Calculated properties

Q: What does r2SCAN+rVV10 give for CuSb (space group Pmma)?
A: The average energy of a set of vacancies is 0.61 eV.

Task: estimate the r²SCAN result for NaTl-type LiZn (space group Fd-3m).
Answer: average energy of a set of vacancies 0.70 eV